Simulation summary

Task: estimate the r2SCAN+rVV10 result for ordered GaTe0.5S0.5 (R3m, no. 160).
Answer: computed VBM–CBM gap 0.93 eV

Task: estimate the HSE06 result for In4NSb3 (Amm2, no. 38).
Answer: computed VBM–CBM gap 0.00 eV

Q: What does rVV10 give for seleninyl fluoride (P21/m, no. 11) (at 4 GPa)?
A: The computed VBM–CBM gap is 3.22 eV.

Q: What does DD-RSH-CAM give for LiMgBN2 (I-4m2)?
A: The computed VBM–CBM gap is 5.39 eV.

Task: estimate the r2SCAN+SOC result for Cu2SnS3 (Imm2) (at 6 GPa).
Answer: computed VBM–CBM gap 0.00 eV

Task: estimate the HSE06 result for CsBrF2 (Pnnm, no. 58) (+1% biaxial strain parallel to (010)).
Answer: computed VBM–CBM gap 5.19 eV

Q: What does HSE06 give for MgPb3O4 (P-43m, no. 215)?
A: The computed VBM–CBM gap is 0.99 eV.

Task: estimate the HSE06 result for Rb2AsAgCl6 (Fm-3m, no. 225).
Answer: computed VBM–CBM gap 2.16 eV